DFT results

intermetallic HfMn₂Ga₅ (I4/mmm), (114) slab by RPBE => Ead of H using RPBE -0.25 eV, RPBE Ead(OH) -0.87 eV, difference in adsorption energy (H minus OH) calculated with the RPBE functional 0.61 eV
thallium zirconium telluride TlZrTe₂ (P3̄m1), (0001) slab by RPBE => Ead of H using RPBE 0.61 eV, RPBE Ead(OH) -0.04 eV, difference in adsorption energy (H minus OH) calculated with the RPBE functional 0.64 eV
vanadium tungsten oxide VWO₄ (Pbcn), (001) slab by RPBE => Ead of H using RPBE 0.08 eV, Ead of S using RPBE -0.02 eV, difference in energy of adsorption (H minus S) at the GGA-RPBE level 0.10 eV
intermetallic LaAu₁₁Zn (C2/m), (110) slab, slab: large by RPBE => Ead of H using RPBE -0.04 eV, Ead of Cl using RPBE -1.31 eV, difference in energy of adsorption (H minus Cl) at the GGA-RPBE level 1.26 eV
ZnSnBi2 (I-42d), (211) surface by RPBE (remark: relaxed again to a volume 8% larger than its try's) => Ead of H using RPBE 0.287 eV, RPBE Ead(CO) -0.09 eV, difference in adsorption energy (H minus CO) calculated with the RPBE functional 0.38 eV
intermetallic SrNi₄Zn₈ (I4/mmm), (110) slab, slab: large by RPBE (remark: relaxed again to a volume 8% larger than its try's) => Ead of H using RPBE -0.67 eV, RPBE Ead(CO) -2.15 eV, difference in adsorption energy (H minus CO) calculated with the RPBE functional 1.48 eV
intermetallic GdIrIn (P6̄2m), (112̄1) slab by RPBE => Ead of H using RPBE -0.43 eV, RPBE Ead(CO) -1.814 eV, difference in adsorption energy (H minus CO) calculated with the RPBE functional 1.38 eV
Hf2SiAs3 (P-4m2), (001) surface by RPBE => Ead of H using RPBE -0.301 eV, RPBE Ead(CO) -0.42 eV, difference in adsorption energy (H minus CO) calculated with the RPBE functional 0.11 eV